First-principles data

PBEsol on HSE06 geometries gives the Ca_Al-Cl_O associate in corundum (Al2O3) (charge +1, spin 1/2, about C1 symmetry, nucleus: Cl with 3 Al at 2.13 to 2.24 Å and 1 Ca at 2.51 Å, part of the defect, 6.03 Å from the atom with the most spin) (remark: the isotropic part lacks core polarization; in a test radical the isotropic part was over 25% off the all-electron value) a ³⁵Cl isotropic HFCC of 0.62 MHz and a b(³⁵Cl) (with A∥ = a + 2b) of 1.36 MHz.

LAK on r2SCAN geometries predicts that an In atom (bonded to 5 O at 2.05 to 2.17 Å) in amorphous In-Ga-Zn oxide (In:Ga:Zn = 5:1:6) (defect-free, quenched sample 5) (remark: such values missed their lab check, which had only other elements; a learned potential made the glass) has a C_Q(¹¹⁵In) of 204 MHz.

PBEsol ΔSCF on r2SCAN+rVV10 geometries predicts that a surface Al atom (bonded to 3 N, and to C of the adsorbate; 0.2 Å above the adsorbate-free surface's top heavy atom) beside reacted hexafluorobutadiene (split into 3 × F (on Al) and C4F3 (on Al and N)) on bare AlN(10-10) (coverage 1.08 per nm²) (remark: its lab check passed, but had no case like this; other products may be lower) has an Al 2p3/2 relative binding energy (substrate line set to zero) of 0.38 eV.

optB88-vdW on rev-vdW-DF2 geometries gives an ordered monolayer of the thiol C11H25NS (R-SH → RS* + ½ H2, R = 11-aminoundecyl) on clean Ta(110) (3.72 × 10¹⁴ molecules/cm², 2 per cell) (remark: not checked against measurements) a reaction energy per molecule relative to the uncoated surface and gas-phase molecules (negative = favorable) of -4.04 eV.

LAK on r2SCAN geometries gives a Zn atom (bonded to 4 O; 3.24 Å from the defect) at an O vacancy holding one H (charge -1; as H on metal; the missing O was bonded to 1 In and 3 Zn; nearest metals Zn at 1.7 Å, Zn at 1.9 Å, In at 2.1 Å, Zn at 2.6 Å and Zn at 2.9 Å) in amorphous InZnO_x (In/Zn = 1/5) (remark: such values missed their lab check; a learned potential made the glass; it may ionize in a larger cell; metals trap two of the electrons, and in HSE06 such forms are almost never as stable as charge +1; the sign means little, as η is near 1) a nuclear quadrupole coupling constant C_Q of ⁶⁷Zn of 19.6 MHz.

r2SCAN+rVV10 predicts that polar orthorhombic (Pca21) ZrO2 with La on 3.12% of the cation sites and H on 1.56% of the anion sites (zero pressure, one Zr31LaO63H SQS) (remark: not checked against measurements) has an average ion-clamped dielectric constant ε_∞ of 5.06.

hybrid DFT (HSE06) predicts that Sc_Hf in HfSiO4 (#141) (charge 0, spin 1/2, about C1 symmetry, nucleus: O with 1 Si at 1.59 Å, 1 Hf at 2.16 Å and 1 Sc at 2.31 Å, 2.52 Å from the atom with the most spin) (remark: a lower, rearranged state exists) has a smallest-magnitude principal value of the ¹⁷O hyperfine tensor of 4.25 MHz, a ¹⁷O principal hyperfine coupling constant (middle by magnitude) of 4.43 MHz, an oxygen-17 hyperfine interaction tensor eigenvalue farthest from zero of -27.3 MHz and an A_iso^core(¹⁷O) of 8.65 MHz.

ωB97X-D3(BJ) predicts that gaseous Ru(CH2CHCH2)(cod)I (cod: 1,5-cyclooctadiene) has a magnitude of the dipole moment of 5.24 D.

r2SCAN+rVV10 predicts that F-for-NH2 exchanged GaN(10-10) at 6.1 per nm², with one NH2 on each top Ga and one H on each top N before the exchange (cell area 0.99 nm²) has a vacuum-level shift ΔE_vac from the unmodified surface, with the slab-interior potential as reference of 2.62 eV.

DD-PBE0 predicts that interstitial O in amorphous In-Ga-Zn oxide (In:Ga:Zn = 1:3:6) (at a site where it rests at charge 0 as a peroxide ion, with O bonded to Zn at 1.92 Å, Zn at 1.95 Å, Zn at 2.24 Å, and O bonded to Zn at 1.98 Å, Zn at 2.10 Å) (remark: a learned potential made the glass; not checked against measurements, and a related check on crystals missed; one site in one model; includes a lasting rearrangement of the glass) has an E_c − ε(0/−2) of 1.88 eV and an ε(0/−2) − E_v of 2.06 eV.

DFT (r2SCAN) predicts that diffusion of the pair of substitutional S and a vacancy on Si sites in bulk MnP-type NiSi (remark: not checked against measurements) has a barrier to migration of 1.47 eV.

hybrid DFT (HSE06) gives the H interstitial near the interfaces of a ZrO2/SiO2/Si(001) gate stack (0.7 Å into the amorphous SiO2 from interface 2, the first interface of SiO2 with ZrO2, bonded to 1 O at charge +1, bonded to 1 Zr at charge -1, Fermi level at the VBM of Si, against H2 molecules) (remark: one site in one model; not checked against measurements) an E_f (q = +1) of -0.50 eV.